Simulation summary

rubidium barium lanthanum telluride RbBa₂LaTe₄ (No. 10) by r²SCAN+rVV10 -> calculated smallest direct gap 1.26 eV, calculated Eg (with SOC) 1.02 eV
yttrium indium sulfide YInS₃ (No. 40) by HSE -> calculated smallest direct gap 3.03 eV, calculated Eg (with SOC) 3.03 eV
potassium gold selenide KAuSe₂ (No. 127) by HSE -> calculated smallest direct gap 1.90 eV, calculated Eg (with SOC) 1.60 eV, calculated minimum vertical band gap in the presence of SOC 1.86 eV
Ti₂Te₂O₅F₅ (No. 11) by HSE -> calculated smallest direct gap 2.07 eV, calculated Eg (with SOC) 1.95 eV
Li3LaU2Se6 (C2/m) by r²SCAN -> calculated smallest direct gap 0.13 eV, calculated Eg (with SOC) 0.00 eV
aluminum hafnium oxide Al₂HfO₅ (No. 63) by HSE -> calculated smallest direct gap 6.82 eV, calculated Eg (with SOC) 6.82 eV, calculated minimum vertical band gap in the presence of SOC 6.82 eV
H₃PO₄ (No. 14) by HSE -> calculated smallest direct gap 8.00 eV, calculated Eg (with SOC) 8.00 eV
SrSi₇P₁₀ (No. 1) by GW (G0W0 from r²SCAN) -> calculated smallest direct gap 1.62 eV, QP weight at the VBM 0.75, QP weight at the CBM 0.79, calculated Eg (with SOC) 1.50 eV, calculated minimum vertical band gap in the presence of SOC 1.62 eV
thallium uranium sulfide TlUS₃ (No. 221) by HSE -> calculated smallest direct gap 1.62 eV
NaN₃H₈ (No. 20) by HSE -> calculated smallest direct gap 4.11 eV, calculated Eg (with SOC) 4.05 eV
potassium vanadium oxide KV₆O₁₁ (No. 4) by HSE -> calculated smallest direct gap 1.61 eV
Zr-Rh-Cu-Sn compound ZrRhCuSn (No. 216) by HSE -> calculated smallest direct gap 1.47 eV, calculated Eg (with SOC) 0.17 eV, calculated minimum vertical band gap in the presence of SOC 1.43 eV
rubidium erbium yttrium sulfide Rb₃ErY₂S₆ (No. 12) by r²SCAN+rVV10 (remark: 4f levels left out) -> calculated smallest direct gap 3.03 eV
cuprorivaite (CuCaSi₄O₁₀) by HSE -> calculated smallest direct gap 5.36 eV
potassium cerium erbium sulfide K₂CeEr₂S₆ (No. 12) by HSE (remark: 4f levels left out) -> calculated smallest direct gap 2.59 eV
Na5AtBr4 (C2/m) by HSE -> calculated smallest direct gap 3.86 eV, calculated Eg (with SOC) 3.31 eV, calculated minimum vertical band gap in the presence of SOC 3.31 eV